First-principles data

At the r²SCAN+rVV10 level, the reaction PH* → P* + H* (decomposition of an adsorbed fragment; the group's H moves to a surface Ge atom that is bonded to its site) bridging neighbouring atoms of two dimers in one row (Ge and Ge) on Ge(001) 2×1 surface without co-adsorbates (surface supercell of 2.56 nm²) (remark: other bonds change too; the surface rearranged as it relaxed) shows a H-Ge distance at the transition state (a bond that the reaction forms) of 1.66 Å, a P-H distance at the transition state (a bond that the reaction breaks) of 2.26 Å and a lower bound on the transition state's imaginary frequency of 600 cm-1.